Calculated properties

Crystal, Space group, Case, Method, Result
silicon nitride (Si3N4), -, "knocked-on nitrogen atom, β-Si3N4 structure, PKA on a threefold axis, coordinated by 3 Si, 182-atom supercell, T = 0 K, recoil direction [-0.17 -0.01 0.19 -1], 70° from the direction to a bonded neighbor, impact parameter 1.2 Å with the N atom 3.8 Å ahead", r2SCAN molecular dynamics, peak displacement of the struck atom (11.9 eV recoil) 1.50 Å; peak displacement of the struck atom (14.3 eV recoil) 1.78 Å; peak displacement of the struck atom (15.7 eV recoil) 2.88 Å; peak displacement of the struck atom (17.2 eV recoil) 3.13 Å
magnesium oxide (MgO), Fm-3m, "knocked-on magnesium atom, 184-atom cell, T = 0 K, struck atom bound to 6 O atoms, initial momentum tilted about 3° from [110] and 43° from the direction of a bonding partner, Mg atom 3.0 Å forward along the recoil axis at a lateral offset of 0.1 Å", r2SCAN molecular dynamics, peak displacement of the struck atom (35.7 eV recoil) 3.11 Å
C, Fd-3m, "recoiling C atom, bonded to 4 C, 184-atom cell at 0 K, kicked along [-0.04 -0.73 1], 35° from pointing at a bonded neighbour, on a line that passes 0.4 Å from the C atom 2.5 Å ahead", r2SCAN molecular dynamics, peak displacement of the struck atom (35.7 eV recoil) 2.21 Å; peak displacement of the struck atom (42.8 eV recoil) 2.56 Å; peak displacement of the struck atom (51.4 eV recoil) 2.96 Å; peak displacement of the struck atom (56.3 eV recoil) 3.15 Å; peak displacement of the struck atom (61.6 eV recoil) 3.35 Å
silica (SiO2), -, "knocked-on silicon atom, low-quartz structure, struck atom bound to 4 O, 0 K box of 180 atoms, launched at one neighbour ca. 3° off their bond line, 3° off a direct hit on a bonded atom and 109° off the c axis, O lying 1.6 Å ahead at a lateral offset of 0.1 Å", r2SCAN molecular dynamics, peak displacement of the struck atom (11.9 eV recoil) 0.64 Å; peak displacement of the struck atom (14.3 eV recoil) 0.78 Å; peak displacement of the struck atom (17.2 eV recoil) 0.84 Å; peak displacement of the struck atom (20.6 eV recoil) 0.89 Å; peak displacement of the struck atom (24.8 eV recoil) 0.92 Å; peak displacement of the struck atom (27.1 eV recoil) 0.76 Å
hafnia (HfO2), -, "knocked-on hafnium atom, monoclinic baddeleyite structure, axes a < b < c, β = 99°, bonded to 7 O, 192-atom cell at 0 K, kicked along [1 0.27 -0.19], 39° from pointing at a bonded neighbour, on a line that passes 0.9 Å from the O atom 4.3 Å ahead", r2SCAN molecular dynamics, peak displacement of the struck atom (9.95 eV recoil) 1.33 Å; peak displacement of the struck atom (14.3 eV recoil) 2.32 Å; peak displacement of the struck atom (17.2 eV recoil) 2.56 Å; peak displacement of the struck atom (20.6 eV recoil) 2.71 Å; peak displacement of the struck atom (24.8 eV recoil) 2.87 Å; peak displacement of the struck atom (29.7 eV recoil) 3.02 Å
aluminum oxide (Al2O3), -, "knocked-on aluminum atom, corundum phase, site bonded to 6 oxygen atoms, 190-atom box at 0 K, knock-on in the [0.57 0.43 -1 -0.31] direction, 3° from head-on with a bonded neighbor, initial line of flight missing the oxygen atom 1.9 Å ahead by 0.1 Å", r2SCAN molecular dynamics, peak displacement of the struck atom (11.9 eV recoil) 0.75 Å; peak displacement of the struck atom (17.2 eV recoil) 0.85 Å; peak displacement of the struck atom (20.6 eV recoil) 0.91 Å; peak displacement of the struck atom (24.8 eV recoil) 0.97 Å; peak displacement of the struck atom (29.7 eV recoil) 1.04 Å; peak displacement of the struck atom (35.7 eV recoil) 1.12 Å
ordered Si0.5Ge0.5, F-43m, "knocked-on germanium atom, [0.17 -1 0.01] recoil in a 144-atom cell at 0 K, 4-fold Si coordination, launched 48° from the vector to a bonded neighbour, initial line of flight passing 1.6 Å from the Si atom 4.3 Å ahead", r2SCAN molecular dynamics, peak displacement of the struck atom (6.91 eV recoil) 1.66 Å; peak displacement of the struck atom (8.29 eV recoil) 2.05 Å; peak displacement of the struck atom (9.95 eV recoil) 2.68 Å; peak displacement of the struck atom (11.9 eV recoil) 3.19 Å; peak displacement of the struck atom (14.3 eV recoil) 3.55 Å; peak displacement of the struck atom (17.2 eV recoil) 3.79 Å
aluminum nitride (AlN), P6_3mc, "knocked-on nitrogen atom, wurtzite, PKA bonded to 4 Al, 192-atom supercell at 0 K, recoil direction [-0.37 1 -0.63 0.32], 20° from the direction to a bonded neighbor, impact parameter 0.7 Å with the Al atom 1.8 Å ahead", r2SCAN molecular dynamics, peak displacement of the struck atom (39.1 eV recoil) 3.14 Å; peak displacement of the struck atom (42.8 eV recoil) 3.21 Å
Si, Fd-3m, "recoiling Si atom, bonded to 4 Si, 144-atom cell at 0 K, kicked along [-0.49 -1 -0.87], 56° from pointing at a bonded neighbour, on a line that passes 1.4 Å from the Si atom 3.6 Å ahead", r2SCAN molecular dynamics, peak displacement of the struck atom (6.91 eV recoil) 2.26 Å; peak displacement of the struck atom (8.29 eV recoil) 2.66 Å; peak displacement of the struck atom (9.95 eV recoil) 3.21 Å; peak displacement of the struck atom (11.9 eV recoil) 5.06 Å; peak displacement of the struck atom (14.3 eV recoil) 5.23 Å; peak displacement of the struck atom (17.2 eV recoil) 5.43 Å
silicon carbide (SiC), F-43m, "knocked-on carbon atom, PKA bonded to 4 Si, 184-atom supercell, T = 0 K, recoil about 3° off [111] and 68° from the direction to a bonded neighbor, impact parameter 1.6 Å with the Si atom 3.2 Å ahead", r2SCAN molecular dynamics, peak displacement of the struck atom (24.8 eV recoil) 5.96 Å
gallium arsenide (GaAs), F-43m, "knocked-on arsenic atom, [-0.2 -1 -0.57] recoil in a 144-atom cell at 0 K, 4-fold Ga coordination, launched 29° from the vector to a bonded neighbour, initial line of flight passing 1.2 Å from the Ga atom 2.1 Å ahead", r2SCAN molecular dynamics, peak displacement of the struck atom (20.6 eV recoil) 3.50 Å; peak displacement of the struck atom (22.6 eV recoil) 3.44 Å; peak displacement of the struck atom (24.8 eV recoil) 3.36 Å